DFT results

Ag2BeSnSe4 [I-4, #82] by r²SCAN+rVV10 => crystal density 5.68 g/cm3, signed distance to the hull of all other phases (positive above) 15 meV/atom, cohesive energy (E_coh) 3.50 eV per atom
ZrO2 [P21/m, #11], no spin by r²SCAN+rVV10 => crystal density 5.83 g/cm3, cohesive energy (E_coh) 7.67 eV per atom [experiment: ZrO2 (phase not stated): density = 6.1 g/cm³ (ceramic, approximate value), cohesive energy = 7.7 eV per atom (heat of atomization, solid oxide)]
SrAuSnF7 [Pma2, #28] by r2SCAN => crystal density 5.89 g/cm3, signed distance to the hull of all other phases (positive above) 42 meV/atom, cohesive energy (E_coh) 4.25 eV per atom
ordered Ga0.5Al0.5P [P-4m2, #115] by r2SCAN => crystal density 3.23 g/cm3, signed distance to the hull of all other phases (positive above) 4 meV/atom, cohesive energy (E_coh) 3.93 eV per atom
Ba2Cu2Se3 [R-3m, #166] by r2SCAN => crystal density 5.76 g/cm3, signed distance to the hull of all other phases (positive above) 110 meV/atom, cohesive energy (E_coh) 4.10 eV per atom
Ho4Os7Si6 [Im-3m, #229] by r2SCAN => crystal density 13.01 g/cm3, total DOS at the Fermi energy 0.80 per eV per atom
Sr2AlS3 [P-31m, #162] by r2SCAN => crystal density 3.13 g/cm3, signed distance to the hull of all other phases (positive above) 115 meV/atom, cohesive energy (E_coh) 4.59 eV per atom
V2O5 [Pnma, #62] by r²SCAN+U+rVV10 => crystal density 3.48 g/cm3, signed distance to the hull of all other phases (positive above) 18 meV/atom [experiment: V2O5 (Pmmn): density = 3.4 g/cm³ (given as relative density)]
Ta2V6Fe4Ru12ZnGe7 [F-43m] by r2SCAN => crystal density 10.37 g/cm3, signed distance to the hull of all other phases (positive above) 55 meV/atom, cohesive energy (E_coh) 5.54 eV per atom, total DOS at the Fermi energy 0.56 per eV per atom
NbWFe4 [P63mc, #186] by PBEsol => crystal density 11.45 g/cm3, signed distance to the hull of all other phases (positive above) 12 meV/atom, total DOS at the Fermi energy 1.12 per eV per atom
Sc2Zr4Be6Si3B3 [P-62m, #189] by r2SCAN => crystal density 4.36 g/cm3, signed distance to the hull of all other phases (positive above) 97 meV/atom, cohesive energy (E_coh) 5.41 eV per atom, total DOS at the Fermi energy 0.32 per eV per atom
YGa3Ge [Pnma] by r2SCAN => crystal density 5.80 g/cm3, signed distance to the hull of all other phases (positive above) -7 meV/atom, cohesive energy (E_coh) 3.78 eV per atom, total DOS at the Fermi energy 0.22 per eV per atom